Computed values

compound & space group & system & functional & remark & result \\
\hline
non-crystalline In–Ga–Zn oxide with [In]:[Ga]:[Zn] = 3:2:1 & - & In atom (neighbours O at 2.01, 2.05, 2.10, 2.15, 2.40 and 2.63 Å; nearest metal Ga at 2.94 Å; 3.39 Å from the defect) at interstitial H (charge +1; as a hydroxyl; nearest metals Zn at 2.4 Å, Ga at 2.5 Å, In at 2.6 Å, In at 2.9 Å and Ga at 3.0 Å) & r2SCAN ΔSCF & not checked against measurements; a learned potential made the glass; without the cell's charged background, about 0.2 eV higher per unit of positive charge & In 3d core-level binding energy shift relative to the In average in the defect-free film 0.15 eV \\
fluorinated α-Al$_{2}$O$_{3}$(0001), θ(F) = 15.3 nm⁻² & - & reaction Al* + 3 F* + CH3COOH(g) → Al vacancy + AlF2(CH3COO)(g) + HF(g) at a top Al atom (originally bonded to 3 O and 3 F), 1.37 nm² supercell & rev-vdW-DF2//r2SCAN+rVV10 & r2SCAN+rVV10 missed its lab check on which materials etch & overall reaction energy, normalized per atom removed 3.60 eV \\
SrNi2Ge2 & I4/mmm & r2SCAN structure & DFT-r2SCAN & - & average Fermi velocity 5.74 ×10⁵ m/s \\
two-atom system of uncharged Br and W in free space & - & zero of energy at infinitely separated atoms, lowest electronic state obtained & scalar-relativistic ωB97M-V & not checked against measurements & interaction energy at a separation of 0.8 Å 530.7 eV; interaction energy at a separation of 0.9 Å 328.5 eV; interaction energy at a separation of 1 Å 207.7 eV \\
amorphous InGaZnO4 of low density (5.24 g/cm³) & - & O atom (neighbours Ga at 1.82 Å (which has 4 O), In at 2.10 Å (4 O), In at 2.12 Å (5 O); 3.36 Å from the defect) at an O vacancy holding one H (charge 0; as H on metal; the missing O was bonded to 1 In and 2 Zn; nearest metals Zn at 1.8 Å, In at 1.9 Å, Zn at 2.1 Å, Zn at 2.5 Å and Zn at 3.2 Å) & LAK on r2SCAN geometries & not checked against measurements; a learned potential made the glass; this form is never the stable one in HSE06 & isotropic component of the ¹⁷O hyperfine tensor -57.2 MHz; ¹⁷O hyperfine tensor eigenvalue closest to zero -46.8 MHz; intermediate-magnitude principal component of the oxygen-17 hyperfine interaction -47.0 MHz; principal ¹⁷O hyperfine coupling constant of largest magnitude -77.7 MHz \\
the aqueous cleavage of the V-O bond of VO(OH)2-OVO(OH)2 (a cluster model of V2O5) by HF with H3O⁺ & - & 3 further explicit waters, etchant at 1 mol/L, its parts already together, a path on which the metal first binds the new group & LC-ωPBE-D3(BJ)/SMD//B3LYP-D4 & this method missed its lab check; the metal has fewer neighbors than in many solids, so may react far more easily than its film; the metal may hold too few waters; ωB97M-V's barriers on metals are below measured ones; forms with a further bridge, which can be much lower, were left out & Gibbs energy of activation at 25 °C taken as the largest increase from the reactants or any preceding minimum 46.0 kJ/mol; lg(k/s⁻¹) per bond from Eyring theory at 25 °C and c(preassociated etchant) = 1 mol/L 4.7 \\
CoSi & P2$_{1}$3 & substitutional Hf on the Si site & DFT-r2SCAN & not checked against measurements & formation energy above that of the most favorable Hf site, at the Co-rich extreme where the formation energy of a native defect falls to zero 0.00 eV; formation energy above that of the most favorable Hf site, at the Si-rich extreme where the formation energy of a native defect falls to zero 0.00 eV; relative formation energy of Hf (most stable site = 0) at chemical potentials midway between the two limits 0.00 eV \\
bare (111)-oriented gold surface & - & ordered monolayer of the phosphonic acid C10H6F17O3P (R-PO(OH)2 → RPO3H* + ½ H2, R = 1H,1H,2H,2H-perfluorodecyl), surface density 2.75 molecules per nm², 1 in each cell & rev-vdW-DF2 & this kind of calculation missed its lab check; such changes were mostly too negative; without the herringbone reconstruction & work function difference (coated minus uncoated) 0.79 eV \\
a-HfO$_{2}$/a-In$_{3}$GaZn$_{2}$O$_{8}$ stack & - & O atom (bonded to 1 Ga at 1.86 Å, 1 Zn at 1.99 Å and 2 In at 2.20 to 2.25 Å; 1.7 Å into the amorphous In3GaZn2O8 from the interface) in a stack & DFT-HSE06 & one small model of the interface & IAO partial charge on O in the ground state -0.92 e \\
pristine RuAl (110) facet & - & surface Ru atom (bonded to H, 6 Al and 4 Ru, and to 2 C of the adsorbate; 0.2 Å above the adsorbate-free surface's top heavy atom; one of 2 alike) beside reacted GaEt3 (split into C2H5Ga (on Al and Ru) and 2 × C2H5 (on Ru)), surface coverage 1.00 nm⁻² & r2SCAN+rVV10 & other products may be lower & maximum bond length r$_{max}$(Ru–C_ads) 2.35 Å \\
Si dangling bond back-bonded to three Si atoms near the Si$_{2}$N$_{2}$O/Si(001) interface & - & 1.0 Å into the Si from interface 2, total charge 0, reaction: Si-H + HF → Si-F + H2 & DFT-r2SCAN & one path at one site in one model; the bonds that change differ from those named; not checked against measurements & energy barrier from the initial state to the transition state 1.55 eV; energy of the transition state relative to the final state 2.10 eV; energy difference between final and initial states, E$_{f}$ − E$_{i}$ -0.56 eV \\
parallel bilayer of WSe2 with its upper layer shifted 5/12 of the cell's long diagonal from AbA AbA stacking & - & under a vertical pressure of 4 GPa, sites lettered from the bottom, anions in capitals, AbA BcB is at 1/3 & r2SCAN+rVV10 & not checked against measurements & stacking energy (enthalpy) relative to AbA BcB 21.03 meV per unit cell; vdW gap d$_{vdW}$ (atomic plane to atomic plane) 2.973 Å; potential step (top vacuum minus bottom vacuum) -62.9 mV \\